## first transition state for acid hydrolysis with H3O⁺ of the InP cluster model In(OH)2(H2O)-PH2 at its In-P bond, in water, 1 further explicit water, etchant at 1 mol/L, hydrolysis; at this point: 2 H transfers
ωB97M-V/SMD//B3LYP-D4 results
In-P Wiberg bond order (bond to the leaving group): 0.73
intrinsic atomic orbital charge on the central In: 1.46 e
intrinsic atomic orbital charge on the leaving P: -0.05 e